1. Sr2SbSnAs [P-1], neutral Sr-on-Sb antisite defect (Sr_Sb), 30-atom supercell: r²SCAN calculated widest gap near the Fermi level 0.406 eV, calculated gap between filled and empty levels 0.000 eV